hexagonal lanthana [P-3m1], Si substituting for La, charge 0, spin 1/2, about Cs symmetry, nucleus: La with 7 O at 2.37 to 2.84 Å, 3.92 Å from the atom with the most spin
functional: HSE06
remark: hardly checked against measurements for such a metal; this charge is never the stable one; probably depends on the cell's size; the orbital term is left out, and may be large; the isotropic part lacks core polarization
¹³⁹La A-tensor principal component (smallest in magnitude): -3.38 MHz
intermediate-magnitude principal value of the HFC tensor A(¹³⁹La): -11.0 MHz
principal ¹³⁹La hyperfine coupling of largest magnitude: -12.3 MHz

polar orthorhombic hafnia [Pca2_1], La substituting for Hf, charge 0, spin 1/2, about C1 symmetry, nucleus: La with 8 O at 2.29 to 2.97 Å, part of the defect, 2.32 Å from the atom with the most spin
functional: HSE06
remark: a lower, rearranged state exists; the electron may be partly the host's own; the isotropic part lacks core polarization
¹³⁹La A-tensor principal component (smallest in magnitude): 69.6 MHz
intermediate-magnitude principal value of the HFC tensor A(¹³⁹La): 70.3 MHz
principal ¹³⁹La hyperfine coupling of largest magnitude: 221 MHz